Computed values

formula  case  theory  remark  O-H distance at the transition state (a bond that the reaction forms) [Å]  C-H distance at the transition state (a bond that the reaction breaks) [Å]  lower bound on the transition state's imaginary frequency [cm-1]
4H-SiC(000-1) with every top-layer C atom bearing a single H  etch step (*Si)3CH + O(g) → (*Si)3C• + OH(g) (O• taking H), cell area 0.98 nm²  r2SCAN+rVV10  on the hexagonally stacked one of this polytype's two terraces  1.58  1.15  122